We ran PBEsol on a (110)-oriented surface of Heusler ScPd2Sn (thickness t = 4.6 Å) and found that its computed energy gap is 0.00 eV. Experiment gives bulk ScPd2Sn (BiF3 type, Fm-3m) a band gap of 0 eV (a metal, no gap).

We ran HSE06 on cubic CeS2 (Fm-3m, No. 225) and found that its computed energy gap is 1.69 eV.

We ran PBEsol on a (010)-oriented surface of monoclinic Y2Zr2O7 (C2/m, No. 12) (thickness t = 14.1 Å) and found that its computed energy gap is 3.74 eV.

When a (110)-oriented surface of tetragonal Y5IrZn4 (P4/mmm, No. 123) (thickness t = 4.9 Å) is calculated with HSE12, the computed energy gap is 0.00 eV.

We ran HSEsol on a (010)-oriented surface of orthorhombic LiMgInO3 (Imm2, No. 44) (thickness t = 6.4 Å) and found that its computed energy gap is 3.64 eV.

When a thin (100)-oriented layer of CrRh8 (thickness ≈ 8 Å, indexed as {110} in the underlying cubic cell) is calculated with HSE06, the computed energy gap is 0.00 eV.

When the (010) surface of FrPbBi (Imm2) (10.8 Å film) is calculated with HSE06, the computed energy gap is 0.93 eV.

When a (10-10)-oriented surface of hexagonal Mg3La3Pt2Pd (P-62m, No. 189) (thickness t = 19.8 Å) is calculated with HSEsol, the computed energy gap is 0.00 eV.

We ran r2SCAN on a thin (100)-oriented layer of MoAlSb (slab thickness of about 9 Å) and found that its computed energy gap is 0.00 eV.

When Sc3AgZn8 (P3m1) is calculated with HSE06, the computed energy gap is 0.00 eV.

We ran HSE06 on a (010)-oriented surface of monoclinic Cu2SbTe3 (Cc, No. 9) (thickness t = 22.0 Å) and found that its computed energy gap is 0.00 eV.

We ran HSE06 on a (100)-oriented surface of tetragonal ScHfTaO6 (P4_2nm, No. 102) (thickness t = 4.8 Å) and found that its computed energy gap is 5.62 eV.

We ran rVV10 on monoclinic Bi3SbSe4Cl4 (Cm, No. 8) and found that its computed energy gap is 0.77 eV.

When monoclinic ZnGa4Al5 (P2/m, No. 10) is calculated with PBEsol, the computed energy gap is 0.00 eV.

When a (11-20)-oriented surface of trigonal BaMnWO6 (P312, No. 149) (thickness t = 7.6 Å) is calculated with PBEsol, the computed energy gap is 0.63 eV.

We ran HSE06 on the (110) surface of Ba8Ca (I4/mmm) (9.0 Å film) and found that its computed energy gap is 0.00 eV.

When a thin (001)-oriented layer of SrPtIn (film thickness ~14 Å, plane indexed on the ordered lattice) is calculated with HISS, the computed energy gap is 0.00 eV.

We ran HISS on the (110) surface of Zr3CAs (Cmcm) (6.6 Å film) and found that its computed energy gap is 0.00 eV.

We ran PBEsol+DMFT on hexagonal FeZn2Al3Ga3 (P-62m, No. 189) and found that its computed energy gap is 0.00 eV.

When a (110)-oriented surface of tetragonal Mg5Sc4 (I4/mmm, No. 139) (thickness t = 13.3 Å) is calculated with HSE06, the computed energy gap is 0.00 eV.

When trigonal GaBN2 (P3m1, No. 156) is calculated with PBEsol, the computed energy gap is 3.32 eV.

When an ultrathin sheet of monoclinic InGa5Se2S4 (Cm, No. 8) (thickness of 2 layers) is calculated with HSE12, the computed energy gap is 2.81 eV.

We ran HSE06 on a (11-20)-oriented surface of trigonal Cd3STe2 (P3m1, No. 156) (thickness t = 8.9 Å) and found that its computed energy gap is 2.20 eV.

We ran PBEsol on orthorhombic Sb2OS2 (Cmc2_1, No. 36) and found that its computed energy gap is 0.48 eV.

We ran vdW-DF on a (11-20)-oriented surface of rhombohedral Cd5S4Se (R-3m, No. 166) (thickness t = 5.8 Å) and found that its computed energy gap is 0.00 eV.

We ran BLYP on tetragonal RhCu5 (P4/mmm, No. 123) and found that its computed energy gap is 0.00 eV.

When a (010)-oriented surface of orthorhombic Sc3P (Pnma, No. 62) (thickness t = 4.1 Å) is calculated with r2SCAN, the computed energy gap is 0.00 eV.

We ran TM on a thin (001)-oriented layer of Au3Ag4 (slab thickness of about 12 Å) and found that its computed energy gap is 0.00 eV.

When a (100)-oriented surface of tetragonal Ag2CdGeS4 (I-42m, No. 121) (thickness t = 13.9 Å) is calculated with r2SCAN+rVV10, the computed energy gap is 1.06 eV. When bulk Ag2CdGeS4 (orthorhombic, Pna2_1, Pna21) is measured, the band gap is 2.32 eV.

We ran HSE06 on monoclinic Mg2SiGeO6 (C2/m, No. 12) and found that its computed energy gap is 5.73 eV.

We ran HSE06 on the (100) surface of CdZnS2 (Pmn21) (5.9 Å film) and found that its computed energy gap is 3.29 eV.

We ran HSE06 on a (10-10)-oriented surface of hexagonal Ti4Ir3 (P6_3/m, No. 176) (thickness t = 12.9 Å) and found that its computed energy gap is 0.00 eV.